{"compound": "AlS", "space_group": "Pnma", "method": "r2SCAN meta-GGA", "reflectance at 58.4 nm by TDDFT [%]": 5.8, "reflectance at 30.4 nm by TDDFT [%]": 0.18, "depth of absorption at 58.4 nm by TDDFT [nm]": 27.7, "depth of absorption at 30.4 nm by TDDFT [nm]": 445.0}
{"compound": "CaPrCo4P4", "space_group": "P4/mmm", "method": "r2SCAN meta-GGA", "bulk modulus [GPa]": 108}
{"compound": "MgB2N2", "space_group": "R-3m", "system": "(10-17) slab", "method": "r2SCAN meta-GGA", "surface energy [J/m²]": 0.6}
{"compound": "KAgTa2Si4O14", "space_group": "Cmm2", "method": "r2SCAN meta-GGA", "net moment [μB per atom]": 0.0}